According to HSE06, a Nb interstitial defect (Nb_i) in diamond cubic Si (Fd-3m) (charge 0, spin 1/2, about C3v symmetry, nucleus: Si with 4 Si at 2.36 Å, 5.93 Å from the atom with the most spin, mean of 3 alike) (remark: sensitive to the k-mesh) has an integrated spin magnetization in the atom's Voronoi volume of 0.006 electrons, a s-orbital spin population in the atom's PAW sphere of 0.001 electrons and a p-projected spin magnetization within the atom's PAW sphere of 0.002 electrons.

According to DD-PBE0 on HSE06 geometries, a vacancy of O next to a vacancy of O in monoclinic HfO2 (P21/c) (charge +1, spin 1/2, on the O site with 4 Hf at a mean 2.20 Å and the O site with 3 Hf at a mean 2.08 Å, about C1 symmetry, nucleus: Hf with 6 O at 2.03 to 2.22 Å, with the most spin) has an integrated spin magnetization in the atom's Voronoi volume of 0.226 electrons.

According to DD-PBE0 on HSE06 geometries, a Fe interstitial defect (Fe_i) in beta-Si3N4 (charge +2, spin 2, about Ci symmetry, nucleus: Si with 4 N at 1.72 to 1.78 Å, 3.47 Å from the atom with the most spin, mean of 2 alike, the 3rd highest in isotropic coupling's size of 3 such) has an integrated spin magnetization in the atom's Voronoi volume of 0.002 electrons.

According to r2SCAN on HSE06 geometries, a Co interstitial defect (Co_i) in 4H-SiC (P6_3mc) (4H polytype, charge +1, spin 1, about C3v symmetry, nucleus: Si with 4 C at 1.88 to 1.90 Å, 3.78 Å from the atom with the most spin, mean of 3 alike) has an integrated spin magnetization in the atom's Voronoi volume of 0.010 electrons.

According to r2SCAN on HSE06 geometries, a F interstitial defect adjacent to substitutional Sn on the Si site (F_i–Sn_Si) in α-quartz SiO2 (P3_221) (charge 0, spin 1/2, about C1 symmetry, nucleus: F with 1 Sn at 2.02 Å and 1 O at 2.06 Å, part of the defect, 2.06 Å from the atom with the most spin) (remark: HSE06, which gave the structure, may spread the hole too far) has an integrated spin magnetization in the atom's Voronoi volume of 0.272 electrons.